Calculated properties

With r2SCAN, we obtain for Ca2NiCuGa [Imm2] a size of the Ni NMR quadrupolar coupling C_Q of 8.34 MHz, a max. NQR freq. (Ni) of 4.69 MHz, a principal EFG component V_zz at the Cu site of 6.03 ×10²¹ V/m², an asymmetry parameter of the electric field gradient at Cu of 0.87, a size of the Cu NMR quadrupolar coupling C_Q of 32.1 MHz and a max. NQR freq. (Cu) of 18.0 MHz.